First-principles data

We ran r2SCAN+rVV10 on the band of the rock of CH3 bonded to C (mixed with the rock of CH2 bonded to C and O; the highest in wavenumber of 3 such; one mode per cell) at the reacting site after the step O-H* + SiMe3(OEt) → O-SiMe2(OEt)* + CH4 on OH-terminated α-cristobalite SiO2(101) with 4.9 single Si-OH groups per nm² (1.6 nm² surface cell) (remark: not checked against measurements; the product may have lower forms) and found that its infrared intensity per cell for polarization perpendicular to the surface is 0.1 km/mol.